{"compound": "sapphire (Al2O3)", "system": "V_Al–N_O complex, charge -1, spin 1/2, about C1 symmetry, nucleus: O with 4 Al at 1.84 to 1.94 Å, 2.42 Å from the atom with the most spin", "method": "r²SCAN on HSE06 geometries", "eQV_zz/h at the ¹⁷O nucleus [MHz]": 1.92, "local spin population from Voronoi analysis [electrons]": 0.028}
{"compound": "m-HfO2", "system": "Si_Hf–N_O complex, charge 0, spin 1/2, on the O site with 4 Hf at a mean 2.20 Å, about C1 symmetry, nucleus: O with 3 Hf at 2.06 to 2.15 Å, 2.39 Å from the atom with the most spin", "method": "r²SCAN on HSE06 geometries", "remark": "this charge is never the stable one", "eQV_zz/h at the ¹⁷O nucleus [MHz]": -1.31, "local spin population from Voronoi analysis [electrons]": 0.158}
{"compound": "quartz (SiO2)", "space_group": "P3221", "system": "Fe_Si, charge -2, spin 2, about C2 symmetry, nucleus: O with 2 Si at 1.59 to 1.63 Å, 4.44 Å from the atom with the most spin, mean of 2 alike", "method": "r²SCAN on HSE06 geometries", "eQV_zz/h at the ¹⁷O nucleus [MHz]": -4.96, "local spin population from Voronoi analysis [electrons]": 0.002}
{"compound": "ZnO", "system": "N_i, charge +2, spin 1/2, about Cs symmetry, nucleus: O with 4 Zn at 1.93 to 1.98 Å, 4.17 Å from the atom with the most spin, mean of 2 alike", "method": "HSE06", "remark": "this charge is never the stable one; the sign means little, as η is near 1", "eQV_zz/h at the ¹⁷O nucleus [MHz]": -0.38, "η": 0.99}